tetragonal iron aluminum germanide FeAlGe [I4mm, #107], substitutional antimony on the germanium site, site fraction 1/9
functional: DFT-LDA
density of states within about 0.4 eV of the Fermi level: 0.420 states/eV per atom
spin polarisation near the Fermi level: -1.39 %
net spin moment of the cell: 9.596 μB
largest spin moment on one atom: 1.201 μB

monoclinic Ru2YCP [C2/c, #15]
functional: HSE06 hybrid DFT
density of states within about 0.4 eV of the Fermi level: 0.268 states/eV per atom

cubic intermetallic ScIr2In [Fm-3m, #225], neutral scandium on the indium site, periodic cell with 32 atoms
functional: vdW-DF3-opt2
remark: doubtful: the average over energy may be far from the value at the Fermi level itself, and can even change the other way
density of states within about 0.4 eV of the Fermi level: 0.328 states/eV per atom

cubic sodium indium germanide NaInGe [F-43m, #216], neutral missing indium atom, periodic cell with 24 atoms
functional: r2SCAN meta-GGA
density of states within about 0.4 eV of the Fermi level: 0.260 states/eV per atom

tetragonal intermetallic CaAg2Zn2 [I4/mmm, #139]
functional: MS-B86bl
density of states within about 0.4 eV of the Fermi level: 0.417 states/eV per atom

orthorhombic Si2CGe [Pmm2, #25], substitutional boron on the silicon site (site 6 of 6), site fraction 1/24
functional: DFT-LDA
density of states within about 0.4 eV of the Fermi level: 0.132 states/eV per atom

A15 Nb3Pt [Pm-3n], Gd substituting for Nb, 1 in 24
functional: HSE06 hybrid DFT
density of states within about 0.4 eV of the Fermi level: 0.734 states/eV per atom
spin polarisation near the Fermi level: 0.55 %
net spin moment of the cell: 6.213 μB
largest spin moment on one atom: 7.114 μB

tetragonal intermetallic Ti2NiAl [P4/mmm, #123], neutral missing nickel atom, periodic cell with 32 atoms
functional: mBEEF
density of states within about 0.4 eV of the Fermi level: 1.035 states/eV per atom

orthorhombic intermetallic Sc3Cu2Ga9 [Immm, #71], neutral missing copper atom, periodic cell with 42 atoms
functional: r²SCAN+rVV10
density of states within about 0.4 eV of the Fermi level: 0.335 states/eV per atom

Nb2Ru3Al [P4/mmm], neutral Ru vacancy (8-fold site), 24-atom cell
functional: rVV10
density of states within about 0.4 eV of the Fermi level: 0.592 states/eV per atom

triclinic In7GeN6As2 [P1, #1], middle dopant–dopant configuration
functional: GGA-PBEsol
remark: doubtful
density of states within about 0.4 eV of the Fermi level: 0.147 states/eV per atom
interaction energy of the pair (negative for attraction): -0.020 eV

delta-Al3Pd2, substitutional copper on the aluminum site (11-fold site), 11.1% Cu substitution
functional: GGA-PBEsol
density of states within about 0.4 eV of the Fermi level: 0.313 states/eV per atom

Mo3Ni2N [P4132], neutral C interstitial, 24-atom cell
functional: GGA-PBEsol
remark: doubtful: the average over energy may be far from the value at the Fermi level itself, and can even change the other way
density of states within about 0.4 eV of the Fermi level: 0.563 states/eV per atom

Au3Ag [Cmmm]
functional: r2SCAN meta-GGA
remark: doubtful
density of states within about 0.4 eV of the Fermi level: 0.254 states/eV per atom

cubic perovskite NbBaO3
functional: GGA-PBEsol
density of states within about 0.4 eV of the Fermi level: 0.245 states/eV per atom

D022 Pd3Nb, substitutional lithium on the palladium site (site 1 of 2), 3.7% Li substitution
functional: GGA-PBEsol
density of states within about 0.4 eV of the Fermi level: 0.507 states/eV per atom

MoPt2-type Pt2W, substitutional silver on the tungsten site, site fraction 1/9
functional: N12
density of states within about 0.4 eV of the Fermi level: 0.596 states/eV per atom

Sr2PdZn5 [P21/m], Ga substituting for Zn (3-fold site), 1 in 20
functional: HSE06 hybrid DFT
density of states within about 0.4 eV of the Fermi level: 0.404 states/eV per atom

Ti4N [Pm-3m]
functional: optPBE-vdW
density of states within about 0.4 eV of the Fermi level: 1.039 states/eV per atom
shear modulus (Hill average): 80.57 GPa
Young's modulus (Hill average): 206.2 GPa
elastic constant C11: 253.0 GPa
elastic constant C12: 107.3 GPa
elastic constant C44: 86.17 GPa

hexagonal intermetallic NbCu2 [P6/mmm, #191]
functional: HSE06 hybrid DFT
remark: doubtful
density of states within about 0.4 eV of the Fermi level: 0.256 states/eV per atom

orthorhombic calcium titanium oxide CaTi2O4 [Cmcm, #63], substitutional nickel on the titanium site, site fraction 1/12
functional: GGA-PBEsol
density of states within about 0.4 eV of the Fermi level: 0.434 states/eV per atom
spin polarisation near the Fermi level: -10.03 %
net spin moment of the cell: 0.789 μB
largest spin moment on one atom: 0.971 μB

tetragonal intermetallic ScZr5Zn4 [P4/mmm, #123], substitutional mercury on the zinc site (site 1 of 2), site fraction 1/16
functional: GGA-PBEsol
remark: doubtful: it relaxed to a cell whose proportions differ from the given one's by over 8%
density of states within about 0.4 eV of the Fermi level: 0.891 states/eV per atom

monoclinic GaZn2NiIr2Zr3 [Cm, #8]
functional: HSE06 hybrid DFT
density of states within about 0.4 eV of the Fermi level: 0.515 states/eV per atom

linzhiite (FeSi2), substitutional titanium on the silicon site, site fraction 1/16
functional: rev-vdW-DF2
density of states within about 0.4 eV of the Fermi level: 0.443 states/eV per atom